DFT results

* hexagonal diamond Si (P6_3/mmc), +1% biaxial strain parallel to (0001): r2SCAN strain energy 2.985 meV/atom, mean in-plane stress (negative in compression) 2.342 GPa